{"compound": "SrLa3Au4", "space_group": "P4/mmm", "method": "r2SCAN meta-GGA", "volume-normalised absorption cross-section of a small spherical particle in water over 400–700 nm [μm²/μm³]": 37, "volume-normalised absorption cross-section of a small spherical particle in water over 700–1350 nm [μm²/μm³]": 7.2}